Within r2SCAN meta-GGA, TlGaF6 (R-3) is found to have a clamped-ion permittivity ε_∞ computed with the r2SCAN functional of 2.60. Ba3Nb2VO9 (P-3m1) was studied in r2SCAN meta-GGA, where its enthalpy of formation equals -3.14 eV per atom. Within r2SCAN meta-GGA, Mg5Ta4O15 (P1) is found to have a computed smallest direct band-gap energy E_g,dir of 4.26 eV. Within DD-RSH-CAM with spin-orbit coupling, CdIn2SnP4 (I-4) is found to have a computed DD-RSH-CAM direct–fundamental gap difference E_g,dir − E_g of 0.00 eV. Within r2SCAN meta-GGA, the (001) surface of Ti3Mo2Tc2 (Cmcm) is found to have a work function φ of 4.63 eV. Mg4ZnO5 (C2/m) was studied in HSE06 hybrid DFT, where its computed smallest direct band-gap energy E_g,dir equals 5.54 eV. CuAl2PN4 (I-4) was studied in r2SCAN meta-GGA, where its shear modulus μ equals 125 GPa and its Young modulus equals 315 GPa. The (001) surface of Zr15WN16 (Cmmm) was studied in r2SCAN meta-GGA, where its surface energy per unit area equals 1.54 J m-2.